[HISS] B on C's site with added H near the interface of SiO2 on the polar faces of 4H-SiC, 3.8 Å into the 4H-SiC from interface 1, the Si face, (0001), of 4H-SiC against SiO2 (remark: one site in one model; shallow levels aren't counted; the passivant doesn't stay bonded at the defect): equilibrium defect charge at EF − EV = 0, referenced to the 4H-SiC valence band = 0.00 e, most stable charge state when EF lies at the CBM of 4H-SiC = -2 e